With r2SCAN meta-GGA, we obtain for a Ga atom (neighbours O at 1.81, 1.82, 1.85 and 1.86 Å; nearest metal In at 3.02 Å; 2.65 Å from the defect) at interstitial H (charge +1; as a hydroxyl; nearest metals Zn at 2.5 Å, In at 2.6 Å, Ga at 2.6 Å, In at 2.7 Å and In at 3.0 Å) in amorphous indium gallium zinc oxide with an atomic ratio of In:Ga:Zn = 4:1:1 (remark: such values missed their lab check; a learned potential made the glass) a ⁷¹Ga quadrupole coupling constant (C_Q) of 17.5 MHz and an asymmetry parameter η of the electric field gradient tensor of 0.74.
Calculations on a Ga atom (bonded to 5 O; 3.72 Å from the defect) at interstitial H (charge -1; as H on metal; nearest metals Ga at 1.6 Å, Ga at 2.1 Å, Ga at 2.8 Å, Ga at 2.8 Å and Ga at 3.5 Å) in amorphous Ga2O3 with HSE06 on r2SCAN geometries (remark: such values missed their lab check; a learned potential made the glass; usually not the lowest form at this charge) yield a ⁷¹Ga quadrupole coupling constant (C_Q) of -8.8 MHz.
With LAK on r2SCAN geometries, we obtain for a Ga atom (bonded to 4 O; 2.88 Å from the defect) at an O vacancy holding one H (charge -1; as H on metal; the missing O was bonded to 1 In and 2 Ga; nearest metals In at 1.5 Å, Ga at 1.7 Å, Ga at 2.7 Å, Ga at 3.5 Å and In at 3.7 Å) in amorphous In-Ga-O with In:Ga = 1:1 (remark: such values missed their lab check; a learned potential made the glass; metals trap two of the electrons, and in HSE06 such forms are almost never as stable as charge +1) a ⁷¹Ga quadrupole coupling constant (C_Q) of 31.2 MHz.
With HSE06 on r2SCAN geometries, we obtain for a Ga atom (bonded to 4 O at 1.83 to 1.89 Å) (the 2nd highest in coupling of 3 such) in amorphous In-Ga oxide (In:Ga = 1:5) (defect-free, quenched sample 1) (remark: such values missed their lab check; a learned potential made the glass) a ⁷¹Ga quadrupole coupling constant (C_Q) of 9.3 MHz.